First-principles data

Q: What does PET-MAD-S 1.6 (machine-learned potential) give for Ru5Ir4 [I4/mmm] (remark: without LO-TO splitting)?
A: The highest zone-center phonon frequency is 216 cm⁻¹.

Q: What does HSE06 hybrid DFT give for Y3PtAl3Ge2 [P-62m]?
A: The calculated band gap is 0.00 eV.

Q: What does HSE12 give for the (110) surface of Al2PSb [I-42d] (6.2 Å film)?
A: The calculated smallest direct gap is 0.858 eV.

Q: What does r2SCAN meta-GGA give for the Al_Ge defect (site 2 of 3) in InPd3Sr2Ge4 [C222] (1 in 12)?
A: The density of states within about 0.4 eV of the Fermi level is 0.402 states/eV per atom.

Q: What does HSEsol+SOC give for Au2ScMgSi2(11-20) [P-6m2] (8.4 Å film)?
A: The work function is 4.40 eV.

Task: estimate the HSE06 hybrid DFT result for a neutral W vacancy in Ta3W2Mo4 [P-3m1] (36-atom cell, from the pure elements) (remark: doubtful: it includes the strain energy of another functional's geometry).
Answer: formation energy 5.70 eV

Q: What does HSE06 hybrid DFT give for Zn2MgP2 [P-3m1]?
A: The mean electron effective mass is 0.22 electron masses.

Q: What does DFT (PBEsol) give for the Mg_Zn defect in ZnNiIrBa [R3m] (1 in 8)?
A: The density of states within about 0.4 eV of the Fermi level is 0.690 states/eV per atom.

Q: What does PET-OMat-S (machine-learned potential) give for Hg2Cd3S2Te3 [Cm]?
A: The formation energy is -0.34 eV per atom.

Q: What does r2SCAN meta-GGA give for the neutral Mo_Al defect (next to 4 Al, 2 Mo, 2 Nb and 4 Ni) in Al4Ni2MoNb [P-4m2] (32-atom cell)?
A: The density of states within about 0.4 eV of the Fermi level is 0.814 states/eV per atom.

Q: What does PBEsol0 give for the neutral Au_Ag defect (6-fold site) in AuAg3S2 [C2/c] (24-atom cell)?
A: The calculated widest gap near the Fermi level is 2.104 eV and the calculated gap between filled and empty levels is 2.104 eV.

Q: What does HSE06 hybrid DFT give for the Cd_Al defect in AlInPAs [P-4m2] (12.5% Cd) (remark: doubtful: the k-mesh, or the interpolation on it, may be too coarse)?
A: The calculated widest gap near the Fermi level is 1.529 eV.

Q: What does r2SCAN meta-GGA give for the Ag_Ru defect (next to 6 Cu and 6 Ru) in Cu3Ni2Ru2 [R3m] (25% Ag)?
A: The lattice constant a is 2.598 Å, the lattice constant c is 43.73 Å, the mean distance from the doped site to its 12 nearest neighbours is 2.680 Å and the change in volume per atom is 1.911 %.

Q: What does r2SCAN+SOC give for MoW3V3 [P-1] (remark: doubtful: it includes the strain energy of another functional's geometry)?
A: The formation energy is -0.08 eV per atom.

Task: estimate the DFT (PBEsol) result for the Fe_Ta defect in TaHf2S4Se2 [P3m1] (1 in 4) (remark: doubtful: it includes the strain energy of another functional's geometry).
Answer: substitution energy 1.98 eV

Task: estimate the LAK result for the neutral C_i defect in ScYCTe [P63mc] (32-atom cell).
Answer: density of states within about 0.4 eV of the Fermi level 0.222 states/eV per atom

Task: estimate the r2SCAN+D3(BJ)-ATM result for the neutral Pt_Rh defect in Rh2PtCdO6 [Cmmm] (30-atom cell, from the pure elements).
Answer: formation energy 0.51 eV

Task: estimate the HISS+SOC result for the neutral V_S defect (site 1 of 2) in AuAgS2 [P21/c] (32-atom cell).
Answer: calculated widest gap near the Fermi level 0.887 eV and calculated gap between filled and empty levels 0.887 eV

Q: What does evGW0@r2SCAN give for the Cl_O defect (2-fold site) in V2YK3O8 [P-3m1] (4.17% Cl) (remark: doubtful)?
A: The calculated widest gap near the Fermi level is 3.658 eV.

Task: estimate the r2SCAN+D3(BJ) result for the (100) surface of MgZn2S2Se [Imm2] (9.7 Å film).
Answer: ionization potential 6.14 eV

Task: estimate the DFT (PBEsol) result for the Br_Te defect (site 2 of 2) in Pd13Te3 [Fd-3m] (1 in 6).
Answer: density of states within about 0.4 eV of the Fermi level 0.632 states/eV per atom

Task: estimate the r2SCAN meta-GGA result for S substituting for As (site 2 of 2) in Ga6P3As2Sb [Cm] (1 in 6) (remark: doubtful).
Answer: substitution energy 0.27 eV

Task: estimate the HSE06 hybrid DFT result for the (10-10) surface of Y3PTe2 [P-3m1] (10.7 Å film).
Answer: work function 3.48 eV

Task: estimate the DFT-LDA result for the (010) surface of GaAl3N2P2 [Cm] (8.6 Å film) (remark: doubtful: it includes the strain energy of another functional's geometry).
Answer: surface energy 0.58 J/m²

Task: estimate the HSE03 result for Hf2Zr2TiN5 [I4mm].
Answer: density of states within about 0.4 eV of the Fermi level 0.321 states/eV per atom

Task: estimate the SG4 result for the neutral Sc_Pd defect (site 4 of 5) in Pd12Sc3Sb [P4/mmm] (32-atom cell).
Answer: density of states within about 0.4 eV of the Fermi level 0.340 states/eV per atom

Task: estimate the HSE06 hybrid DFT result for Pb substituting for Sn (8-fold site) in In5Ga2Sn4 [C2/m] (1 in 12) (remark: doubtful).
Answer: density of states within about 0.4 eV of the Fermi level 0.401 states/eV per atom

Task: estimate the optB88-vdW result for the neutral Vac_W defect in WVNb [Imma] (36-atom cell).
Answer: density of states within about 0.4 eV of the Fermi level 0.817 states/eV per atom

Q: What does HSE06 hybrid DFT give for the P_S defect (site 2 of 4) in a sheet of ZrHf4S8Te2 (1 in 24) (remark: doubtful)?
A: The substitution energy is 2.15 eV.

Q: What does rev-vdW-DF2 give for the neutral Ga_Ti defect (14-fold site) in Ga2Ti6N [P4/mmm] (36-atom cell, from the pure elements) (remark: doubtful: it includes the strain energy of another functional's geometry)?
A: The formation energy is 2.56 eV.

Q: What does HSE06 hybrid DFT give for Ge substituting for Si in Pt2ZnSi2 [C2/m] (8.33% Ge)?
A: The density of states within about 0.4 eV of the Fermi level is 0.224 states/eV per atom.

Q: What does BEEF-vdW give for AuIr2Si2(101) [I4/mmm] (3.5 Å film) (remark: doubtful: it includes the strain energy of another functional's geometry)?
A: The surface energy is 1.72 J/m².